First-principles data

formula & symmetry & system & theory & remark & isotropic hyperfine coupling constant of ⁶⁷Zn [MHz] & ⁶⁷Zn anisotropic hyperfine constant b (A∥ = a + 2b) [MHz] \\
\hline
wurtzite ZnO & No. 186 & silver replacing zinc complexed with sulfur replacing oxygen, charge 0, spin 1/2, about C3v symmetry, nucleus: Zn with 3 O at 1.95 to 1.96 Å and 1 S at 2.27 Å, 3.78 Å from the atom with the most spin, mean of 3 alike & r2SCAN on HSE06 geometries & the isotropic part lacks core polarization & -5.45 & -0.81 \\